Computed values

At the r2SCAN level, LuNi2Ge2 [I4/mmm, No. 139] shows a cell volume per atom of 15.4 A^3/atom.
At the PBE level, In2ZrF6 [P-3m1, No. 164] shows a cell volume per atom of 24.8 A^3/atom.
At the r2SCAN level, double perovskite La2MgRuO6 shows a cell volume per atom of 12.3 A^3/atom.
According to r2SCAN+rVV10, C4Cl6 [C2, No. 5] has a cell volume per atom of 23.3 A^3/atom.